We ran PET-MAD-S 1.6+D3(BJ) (machine-learned potential) on Cs2Ag2ZrSe4 in P1 and found that its polycrystalline transverse sound velocity is 1.352 km/s and its Debye temperature derived from elastic moduli is 142.4 K.
When Hf₂ZnAl in Pmmm is calculated with GAM, the polycrystalline transverse sound velocity is 2.500 km/s and the Debye temperature derived from elastic moduli is 313.4 K.
When Fe₂Pd₉Bi in I4/mmm (I4/mmm order with 67% unlike pairs) is calculated with SevenNet-l3i5 (machine-learned potential) (remark: not the ground state), the polycrystalline transverse sound velocity is 2.286 km/s and the Debye temperature derived from elastic moduli is 305.8 K.
We ran DFT (r2SCAN) on CdMnSi in P4/nmm (remark: not the ground state) and found that its polycrystalline transverse sound velocity is 2.448 km/s and its Debye temperature derived from elastic moduli is 315.2 K.